Calculated properties

At the r²SCAN level, Cu self-diffusion along the Σ7 (111) twist grain boundary in fcc Cu (remark: this method missed its lab check) shows a Cu vacancy formation energy of 0.76 eV and a SIA formation energy of Cu of 2.38 eV.